Simulation summary

Task: estimate the r2SCAN+rVV10 result for zircon GdVO4(110) on top of orthorhombic Ca2SnO4(101).
Answer: work of separation 0.992 J/m^2, shortest nearest-neighbor distance across the interface 2.18 angstrom and potential step due to the interface dipole 0.347 eV

Task: estimate the DFT (PBEsol) result for HfNi2Sb (P63/mmc, No. 194).
Answer: magnetic moment per atom 0.00 μ_B/atom